Simulation summary

A Cl atom (bonded to 3 F, and to N of the surface) of intact adsorbed ClF3 on amorphous Si₃N₄ with areal densities of 4.3 × 10¹⁴ NH₂/cm² and 4.3 × 10¹⁴ NH/cm² (surface concentration Γ = 0.86 nm⁻²) was studied in r2SCAN+rVV10 (remark: one small patch, and a learned potential made the glass; the surface is metastable, as it has a lower form; at best metastable, as a reacted form is lower), where its shortest Cl-F bond distance equals 1.79 Å, its longest Cl–F bond length equals 1.81 Å, its Cl(adsorbate)-N(surface) bond distance equals 2.09 Å and its z − z(top heavy atom of the adsorbate-free surface) equals 0.1 Å. A Cl atom (in ClF2; bonded to 2 F, and to O of the surface) of reacted ClF3 (split into ClF2 (on In and O) and F (on Zn)) on bare a-InGaZnO₄ surface (surface concentration Γ = 0.86 nm⁻²) was studied in r2SCAN+rVV10 (remark: one small patch, and a learned potential made the glass; other products may be lower), where its shortest Cl-F bond distance equals 1.68 Å, its longest Cl–F bond length equals 1.96 Å, its Cl(adsorbate)-O(surface) bond distance equals 1.60 Å and its z − z(top heavy atom of the adsorbate-free surface) equals 1.0 Å.